Simulation summary

PBE predicts that cubic copper rhodium oxide CuRh2O4 in Fd-3m has a net magnetic moment μ of 0.11 Bohr magnetons per atom.